crystal  space group  system  functional  remark  result  experimental value
Ru9W2Ta  No. 164  -  PET-OMat-S (machine-learned potential)  -  bulk modulus 280 GPa  -
PbF2  No. 225  -  DFT-PBE  -  longitudinal speed of sound in a polycrystal 3.693 km/s; transverse speed of sound in a polycrystal 1.593 km/s; elastic Debye temperature 205.8 K  longitudinal speed of sound = 3.407 km/s (fluorite, 298 K, Hill average of single-crystal elastic constants, resonance), transverse speed of sound = 1.72 km/s (fluorite, polycrystal), Debye temperature = 225 K (cubic, single crystal)
SnPb4Se5(100)  No. 139  4.4 Å film  DFT (r2SCAN)  doubtful: it includes the strain energy of another functional's geometry  surface energy 0.2 J/m²  -
ferroelectric orthorhombic HfO2(010)  -  10.1 Å film  DFT-PBEsol  -  ionization potential 7.1 eV  -
Ta2HfC3(10-10)  No. 164  11.0 Å film  DFT-PBE  doubtful: it includes the strain energy of another functional's geometry  surface energy 3.8 J/m²  -
ZrO2  -  (100) thin film, about 8 Å thick, with Se for the outermost O  HSE06@PBE  -  theoretical smallest direct gap 3.343 eV  -
face-centered cubic Ni  -  -  DFT (LDA)  -  density of states within about 0.4 eV of the Fermi level 1.497 states/eV per atom; spin polarisation near the Fermi level -63.62 %; largest spin moment on one atom 0.639 μB  ordered moment = 0.6 μB (fcc, for Ni, 0 K, neutron diffraction)
Mo3SeS5  -  two-dimensional (2D) nanosheet  AM05  doubtful  ionization potential 5.9 eV  -
Al2CuIr  -  (110) thin film, about 8 Å thick, with Ti for the outermost Al  DFT-PBEsol  -  net magnetic moment 0.0 μB per atom  -
Al2Ga2GeO8(001)  No. 12  15.2 Å film  r2SCAN+D3(BJ)  -  ionization potential 7.0 eV  -
GeBi2Sb2Te7  No. 156  chlorine replacing tellurium (Cl_Te) (site 2 of 7), 1 in 21  DFT (LDA)  doubtful: it includes the strain energy of another functional's geometry  substitution energy -0.3 eV  -
InKBr2  No. 164  -  DFT-PBE  -  theoretical widest gap near the Fermi level 2.697 eV; theoretical gap between filled and empty levels 2.697 eV  -
NbTaCN(11-20)  No. 160  6.3 Å film  DFT-PBE  doubtful: it includes the strain energy of another functional's geometry  surface energy 2.8 J/m²  -
h-TiBaO3  -  iron replacing titanium (Fe_Ti) (site 2 of 2), 1 in 6  DFT-PBE  -  net spin moment of the cell 4 μB; largest spin moment on one atom 3.113 μB  -
Ti2VMoSi8  C222  -  PET-OMat-S (machine-learned potential)  -  bulk modulus 166 GPa  -
Ge2Si  Cmcm  (001) surface, 6.6 Å film, hydrogen-capped  HSE06@PBE  -  ionization potential 4.9 eV  -
Hf3O  R-3c  -  DFT (r2SCAN)  -  density of states within about 0.4 eV of the Fermi level 0.387 states/eV per atom  -
Ga2NP  P3m1  (11-20) surface, 3.5 Å film  DFT (r2SCAN)  -  electron affinity 3.1 eV  -
ScAg  -  (110) thin film, about 7 Å thick, with Mg for the outermost Sc  DFT-PBE  -  theoretical band gap 0.0 eV  -
Li4SeS  P4/mmm  -  PW91  doubtful: it includes the strain energy of another functional's geometry  energy of mixing from Li2Se and Li2S in the Fm-3m structure 6.655 meV/atom  -
xenotime-type LuPO4(110)  -  7.2 Å film  HSE06@PBE  -  theoretical band gap 6.3 eV  bulk LuPO4 (I41/amd): band gap = 8.3 eV
Pb2Rh(101)  No. 140  4.4 Å film  PET-OMat-S (machine-learned potential)  -  surface energy 0.6 J/m²  -
AlInSc2N4  No. 156  -  PET-OMAD-S+D3(BJ) (machine-learned potential)  -  bulk modulus 148 GPa  -
Y  -  (0001) thin film, about 11 Å thick, with Hf for the outermost Y  DFT-PBE  -  density of states within about 0.2 eV of the Fermi level 2.147 states/eV per atom  -